Calculated properties

formula & space group & system & functional & AMSET input static dielectric constant ε$_0$ & effective polar phonon energy [meV] \\
\hline
triclinic Y$_7$Cu$_3$Te$_{12}$ & P1 & - & phonons at Γ and the response to a field (r2SCAN+rVV10) & 17.0 & 22 \\
K3SbSe3 & P213 & - & phonons at Γ and the response to a field (r2SCAN+rVV10) & 7.7 & 18 \\
tetragonal Ca$_3$SnSe$_4$ & P4/mmm & - & phonons at Γ and the response to a field (r2SCAN+rVV10) & 101.9 & 20 \\
tetragonal Ga$_4$GeSb$_2$Te & I-42m & temperature: 600, carriers: electrons, doping: 19 & phonons at Γ and the response to a field (r2SCAN+rVV10) & 16.4 & 24 \\
tetragonal CaAg$_2$GeS$_4$ & P-42m & - & phonons at Γ and the response to a field (r2SCAN) & 8.5 & 35 \\
monoclinic PbLu$_2$Te$_4$ & P2/m & temperature: 600, carriers: electrons, doping: 19 & phonons at Γ and the response to a field (r2SCAN+rVV10) & 26.0 & 15 \\
La2GaN3 & C2/c & - & phonons at Γ and the response to a field (r2SCAN+rVV10) & 35.9 & 56 \\
tetragonal Ga$_2$GeS & I-42d & - & phonons at Γ and the response to a field (r2SCAN+rVV10) & 15.0 & 37 \\
antifluorite Mg$_2$Ge & - & - & phonons at Γ and the response to a field (r2SCAN) & 19.6 & 33 \\
HgBeTe2 & I-42d & - & phonons at Γ and the response to a field (r2SCAN+rVV10) & 14.6 & 13 \\
orthorhombic MgZn$_2$O$_3$ & Cmc2$_1$ & - & phonons at Γ and the response to a field (r2SCAN) & 7.6 & 74 \\
monoclinic MgZn$_2$Te$_3$ & Cc & - & phonons at Γ and the response to a field (r2SCAN+rVV10) & 9.2 & 28 \\
Y3ScO6 & R-3 & - & phonons at Γ and the response to a field (r2SCAN+rVV10) & 12.8 & 77 \\
CuAlSnS4 & Imma & - & phonons at Γ and the response to a field (r2SCAN) & 12.7 & 40 \\
orthorhombic Zn$_4$SeS$_3$ & Pmn2$_1$ & - & phonons at Γ and the response to a field (r2SCAN+rVV10) & 8.5 & 40 \\
cubic PtSnTe & P2$_1$3 & - & phonons at Γ and the response to a field (r2SCAN) & 36.9 & 19 \\
tetragonal Sr$_4$BiAsO & I4mm & - & phonons at Γ and the response to a field (r2SCAN+rVV10) & 18.6 & 23 \\
ilmenite TiSnO$_3$ & - & - & phonons at Γ and the response to a field (r2SCAN+rVV10) & 22.8 & 73 \\
orthorhombic Sr$_3$P$_4$ & Fdd2 & - & phonons at Γ and the response to a field (r2SCAN) & 14.6 & 26 \\
orthorhombic MgSnAsP & I2$_1$2$_1$2$_1$ & - & phonons at Γ and the response to a field (r2SCAN) & 11.4 & 37 \\
monoclinic CdZn$_2$Te$_3$ & Cc & - & phonons at Γ and the response to a field (r2SCAN+rVV10) & 10.5 & 23 \\
SrIn2O4 & Pnma & - & phonons at Γ and the response to a field (r2SCAN) & 13.3 & 63 \\
rhombohedral ZnPtO$_3$ & R-3 & - & phonons at Γ and the response to a field (r2SCAN+rVV10) & 12.5 & 45 \\
orthorhombic La$_3$InTe$_6$ & Cmc2$_1$ & - & phonons at Γ and the response to a field (r2SCAN+rVV10) & 14.4 & 20 \\
monoclinic SiSe & P2$_1$/c & temperature: 600, bands: hse06, carriers: holes, doping: 19 & phonons at Γ and the response to a field (r2SCAN) & 9.0 & 15 \\
rhombohedral Mg$_4$ZnSe$_5$ & R3m & - & phonons at Γ and the response to a field (r2SCAN+rVV10) & 7.2 & 38 \\
tetragonal Au$_4$SnO$_4$ & P4$_2$/n & - & phonons at Γ and the response to a field (r2SCAN) & 10.4 & 25 \\
monoclinic Ag$_2$CdSiS$_4$ & Pc & temperature: 600, bands: hse06, carriers: electrons, doping: 19 & phonons at Γ and the response to a field (r2SCAN) & 8.7 & 29 \\
monoclinic Mg$_2$Sn$_2$As$_3$P & C2 & temperature: 900, bands: hse06, carriers: electrons, doping: 19 & phonons at Γ and the response to a field (r2SCAN) & 11.7 & 34 \\
tetragonal AgGa$_2$AsSe$_2$ & I-4m2 & - & phonons at Γ and the response to a field (r2SCAN) & 12.3 & 24 \\
rhombohedral LiSbTeO$_6$ & R3 & temperature: 600, bands: hse06, carriers: electrons, doping: 19 & phonons at Γ and the response to a field (r2SCAN) & 12.3 & 68 \\
rucklidgeite (PbBi$_2$Te$_4$) & - & - & phonons at Γ and the response to a field (r2SCAN+rVV10) & 88.0 & 15 \\